Simulation summary

Task: estimate the r2SCAN with HSE06 band edges result for Mo incorporated on the Al sublattice (MoAl) in AlGa3P4 (No. 215) (an ordered alloy).
Answer: no-phonon line energy for electron trapping by the defect in charge state +1 1.19 eV, d_FC (electron capture, initial charge state +1) 0.11 eV and free-to-bound emission linewidth at 300 K (electron capture in charge state +1) 0.18 eV

Q: What does DD-RSH-CAM give for Sc incorporated on the Mg sublattice (ScMg) in ZnMgSe2 (No. 115) (an ordered alloy) (remark: this method missed its lab check on levels)?
A: The zero-phonon line for hole capture in charge state 0 is 3.29 eV, the d_FC (hole capture, initial charge state 0) is 0.37 eV, the mean phonon energy ħω for hole capture at q = 0 is 27 meV, the lower limit of the Huang-Rhys parameter for hole capture at q = 0 is 14.0, the classical activation energy for non-radiative capture of a hole by the defect with charge 0 is 5.66 eV and the PL peak position for radiative hole capture by the 0 charge state is 2.91 eV.

Q: What does r2SCAN with HSE06 band edges + a polaron self-interaction correction give for K on Zn's site in Zn4SeS3 (P-43m) (an ordered alloy) (remark: this method missed its lab check on levels)?
A: The no-phonon line energy for electron trapping by the defect in charge state 0 is 2.25 eV, the d_FC (electron capture, initial charge state 0) is 0.41 eV, the average phonon energy for electron capture in charge state 0 is 22 meV, the lower limit on the Huang–Rhys factor for electron capture by a center of charge 0 is 18.8, the classical ΔE_b for nonradiative electron capture at charge 0 is 2.04 eV and the free-to-bound emission linewidth at 300 K (electron capture in charge state 0) is 0.35 eV.

Q: What does HSE06 hybrid DFT give for Rh incorporated on the Y sublattice (RhY) in rhombohedral yttrium oxyfluoride (No. 166)?
A: The zero-phonon line for hole capture in charge state -2 is 3.74 eV, the d_FC (hole capture, initial charge state -2) is 1.25 eV, the mean phonon energy ħω for hole capture at q = -2 is 60 meV, the lower limit of the Huang-Rhys parameter for hole capture at q = -2 is 20.9, the classical activation energy for non-radiative capture of a hole by the defect with charge -2 is 1.25 eV and the PL peak position for radiative hole capture by the -2 charge state is 2.50 eV.

Task: estimate the DD-RSH-CAM result for substitutional Re on the Sn site in Zn$_{2}$SnO$_{4}$ (zinc orthostannate) (P4$_{1}$22).
Answer: zero-phonon line for hole capture in charge state +1 2.47 eV, d_FC (hole capture, initial charge state +1) 1.24 eV, mean phonon energy ħω for hole capture at q = +1 72 meV, lower limit of the Huang-Rhys parameter for hole capture at q = +1 17.3, classical activation energy for non-radiative capture of a hole by the defect with charge +1 0.31 eV and PL peak position for radiative hole capture by the +1 charge state 1.23 eV

Q: What does HSE06 hybrid DFT give for interstitial Pt in zinc-blende CdTe (F-43m) (remark: a lower state may be missing; this method missed its lab check on levels)?
A: The no-phonon line energy for electron trapping by the defect in charge state +1 is 1.19 eV, the d_FC (electron capture, initial charge state +1) is 0.21 eV, the average phonon energy for electron capture in charge state +1 is 15 meV, the lower limit on the Huang–Rhys factor for electron capture by a center of charge +1 is 13.7, the classical ΔE_b for nonradiative electron capture at charge +1 is 1.13 eV and the peak emission energy E_em for electron capture at charge +1 (if radiative) is 0.98 eV.

Task: estimate the DD-RSH-CAM result for Ta on Al's site in InAl3P4 (P-43m) (an ordered alloy).
Answer: zero-phonon line for hole capture in charge state 0 1.38 eV, d_FC (hole capture, initial charge state 0) 0.14 eV, PL peak position for radiative hole capture by the 0 charge state 1.24 eV and spectral width of the emission at T = 300 K (h⁺ capture, initial q = 0) 0.20 eV

Task: estimate the r2SCAN with HSE06 band edges result for Ni incorporated on the Al sublattice (NiAl) in normal spinel magnesium aluminate (remark: this method missed its lab check on levels).
Answer: no-phonon line energy for electron trapping by the defect in charge state 0 4.09 eV, d_FC (electron capture, initial charge state 0) 1.34 eV, average phonon energy for electron capture in charge state 0 79 meV, lower limit on the Huang–Rhys factor for electron capture by a center of charge 0 16.9, classical ΔE_b for nonradiative electron capture at charge 0 1.41 eV and free-to-bound emission linewidth at 300 K (electron capture in charge state 0) 0.80 eV